Computed values

Zr3V2Ge3 (P63/mcm) by DFT (r2SCAN) -> density of states within about 0.4 eV of the Fermi level 0.591 states/eV per atom
TaPt4Zn3 (P4/mmm), neutral Pt vacancy (next to 4 Pt, 4 Ta and 4 Zn), 32-atom cell by hybrid DFT (HSE06) -> density of states within about 0.4 eV of the Fermi level 0.287 states/eV per atom
NiPd₃Si₄ (Pm), Si_{Pd}× (site 3 of 3), 32-atom cell by AM05 -> density of states within about 0.4 eV of the Fermi level 0.308 states/eV per atom
Bi₃ScBa₄O₁₂ (Im3̄m), In_{Bi}, 1 in 6 by hybrid DFT (HSE06) (remark: doubtful: the cells may differ in a second way, such as a distortion that only some of them made, so their differences needn't come from the stated change) -> density of states within about 0.4 eV of the Fermi level 0.008 states/eV per atom
Al₄CuAg₂Ir (P3m1), Ir_{Al}× (next to 3 Ir), 32-atom cell by DFT (PBEsol) -> density of states within about 0.4 eV of the Fermi level 0.294 states/eV per atom
CuSbF₆ (Fm3̄m), Cuᵢ×, 32-atom cell by DFT (r2SCAN) -> density of states within about 0.4 eV of the Fermi level 0.157 states/eV per atom, net spin moment of the cell 0.000 μB, largest spin moment on one atom 0.000 μB
FeNb₃Zr₂ (R3̄m) by DFT (r2SCAN) -> density of states within about 0.4 eV of the Fermi level 0.857 states/eV per atom
Rh₂SrB₂N (I4/mmm), K_{Sr}, 1 in 5 by hybrid DFT (HSE06) -> density of states within about 0.4 eV of the Fermi level 0.184 states/eV per atom
WNbTe₄ (P3̄m1) by r2SCAN-L -> density of states within about 0.4 eV of the Fermi level 0.466 states/eV per atom
ZnY₆Te₃S₂ (C2/m) by HISS -> density of states within about 0.4 eV of the Fermi level 0.307 states/eV per atom
Zr5C4N (Immm) by SCAN+rVV10 -> density of states within about 0.4 eV of the Fermi level 0.157 states/eV per atom
TaMo4Si3 (C2/c) by DFT (r2SCAN) -> density of states within about 0.4 eV of the Fermi level 0.594 states/eV per atom
V₃KSb₅ (P6/mmm), Si_{Sb} (3-fold site), 1 in 15 by DFT-LDA -> density of states within about 0.4 eV of the Fermi level 0.585 states/eV per atom
Zr₅CSb₃ (P6₃/mcm), Na_{Zr} (17-fold site), 1 in 20 by DFT (r2SCAN) -> density of states within about 0.4 eV of the Fermi level 0.461 states/eV per atom
Ti₈C₅ (R3̄m), Sn_{Ti} (3-fold site), 1 in 16 by DFT (PBEsol) -> density of states within about 0.4 eV of the Fermi level 0.471 states/eV per atom
Al₃TiSc₄ (P4/mmm), V_{Sc}×, 32-atom cell by DFT (r2SCAN) -> density of states within about 0.4 eV of the Fermi level 0.596 states/eV per atom, spin polarisation near the Fermi level 4.12 %, net spin moment of the cell 12.52 μB, largest spin moment on one atom 1.622 μB